First-principles data

γ-NaAlO2(201) surface
functional: r2SCAN
remark: may be polar
E_surf: 1.58 J m⁻²

Hf3 O1 Zr1(100) surface (space group Cm)
functional: r2SCAN
E_surf: 1.86 J m⁻²

B4 Sc3 Si1 (space group P-6m2)
functional: r2SCAN
heat of formation: -0.78 eV per atom

Ba1 Co2 P4(211) surface (space group I4/mmm)
functional: r2SCAN
E_surf: 0.81 J m⁻²

Fe1 Ga1 (space group Pmna)
functional: r2SCAN
density: 8.04 g cm⁻³
energy above the convex hull of competing phases: 73 meV atom⁻¹
energy of cohesion: 3.80 eV per atom
Fermi-level density of states: 0.26 per eV per atom

Al17 C18 Re1 W1 Zr35 (space group P3m1)
functional: r2SCAN
heat of formation: -0.69 eV per atom

Ge1 Hg1 In2 N4 (space group I-42m)
functional: HSE06
theoretical bandgap: 0.61 eV

Ag5 Cu1(11-21) surface (space group P-62m), sites: 1
functional: RPA, on RPBE's structures
remark: relaxed again to a volume 8% larger than its try's
ΔE_H* (RPA): -0.02 eV
CO adsorption energy E_ads calculated within the random-phase approximation (RPA): -0.67 eV
RPA adsorption energy of H relative to that of CO: 0.65 eV

W3Re2C4 (space group P63/mmc)
functional: r2SCAN
V/N: 10.8 Å³ per atom

Mg1 S5 Zn4 (space group Pmn2_1)
functional: the Wannier-Mott model (on r²SCAN's masses and permittivity)
remark: by the Wannier-Mott model
theoretical exciton binding energy E_b accounted for in the optical band gap: 0.08 eV

BiTe3 (space group Cmcm)
functional: r²SCAN+D4
magnetic moment per atom: 0.00 μB/atom

Ir12 K5 Si12 Th4 (space group Cmmm)
functional: r²SCAN+rVV10
magnetic moment per atom: 0.00 μB/atom